Calculated properties

## wurtzite AlN with Zn on 16.7% of the cation sites and Hf on 16.7% of the cation sites, (0001) film at +2% biaxial strain, one quasi-random Al32Zn8Hf8N48 cell, uniform polarization reversal through the layered hexagonal structure
r2SCAN+rVV10 results
remark: this method missed its lab check; real films switch at far lower fields
Ec,int from the path's maximum slope, forward direction: 19.9 MV/cm
intrinsic coercive field from the maximum slope of the switching path, backward: 19.5 MV/cm

## Pca2₁ ZrO₂ with 6.25% La on cation sites and 3.12% H on anion sites, stress-free, one SQS (Zr₃₀La₂O₆₂H₂), homogeneous switching, polar layers become spacers and spacers become polar
r2SCAN+rVV10 results
remark: this method missed its lab check; real films switch at far lower fields
Ec,int from the path's maximum slope, forward direction: 10.0 MV/cm
intrinsic coercive field from the maximum slope of the switching path, backward: 7.0 MV/cm

## polar orthorhombic (Pca21) Hf₀.₇₅Zr₀.₂₅O₂ with Ti on 3.12% of the cation sites, unstressed, one Hf₂₃Zr₈TiO₆₄ SQS, uniform polarization inversion, polar → tetragonal → reversed polar
r2SCAN+rVV10 results
remark: this method missed its lab check; real films switch at far lower fields
Ec,int from the path's maximum slope, forward direction: 15.8 MV/cm
intrinsic coercive field from the maximum slope of the switching path, backward: 15.8 MV/cm

## Er-doped polar orthorhombic ZrO₂ (Pca2₁) with Er on 6.25% of cation sites and charge-compensating vacancies on 1.56% of O sites, Zr₃₀Er₂O₆₃ SQS (one configuration), (001) film strained biaxially by -2%, collective polarization reversal, anions crossing the cation planes, Pbcm-mediated
r²SCAN results
remark: the same calculation in r2SCAN+rVV10 missed its lab check; real films switch at far lower fields
Ec,int from the path's maximum slope, forward direction: 18.0 MV/cm
intrinsic coercive field from the maximum slope of the switching path, backward: 16.5 MV/cm

## polar orthorhombic (Pca21) Hf₀.₅Zr₀.₅O₂ with Sn on 6.25% of the cation sites, (111) film, +2% biaxial strain, Hf₁₅Zr₁₅Sn₂O₆₄ SQS cell, homogeneous polarization switching with polar and spacer layers interchanged
r2SCAN+rVV10 results
remark: this method missed its lab check; another path to the same state is lower; real films switch at far lower fields
Ec,int from the path's maximum slope, forward direction: 11.1 MV/cm
intrinsic coercive field from the maximum slope of the switching path, backward: 11.2 MV/cm

## Pca2₁ Hf₀.₅Zr₀.₅O₂ with 6.25% Sc on cation sites and 3.12% H on anion sites, stress-free, one SQS (Hf₁₅Zr₁₅Sc₂O₆₂H₂), homogeneous switching, polar layers become spacers and spacers become polar
GGA-PBEsol results
remark: the same calculation in r2SCAN+rVV10 missed its lab check; another path to the same state is lower; real films switch at far lower fields
Ec,int from the path's maximum slope, forward direction: 18.1 MV/cm
intrinsic coercive field from the maximum slope of the switching path, backward: 15.3 MV/cm